First-principles data

rhombohedral Mn2FeCr3O8 [R-3m], temperature: 300 by Boltzmann equation in r2SCAN+U -> average frequency-normalised phonon broadening at room temperature from r2SCAN+U Boltzmann transport calculations 0.80 %, proportion of κ_lat due to intermode phonon tunnelling at room temperature (Boltzmann transport, r²SCAN+U) 1.23 %